DFT results

Ag$_2$CuIn$_2$ (space group C2/m) was studied in DFT (r2SCAN), where its V/N equals 18.7 Å^3/atom.
Sr$_3$AsClBr$_2$ (space group P4/mmm) ((001) in-plane biaxial strain of -1%) was studied in hybrid DFT (HSE06), where its calculated electronic band gap equals 2.27 eV.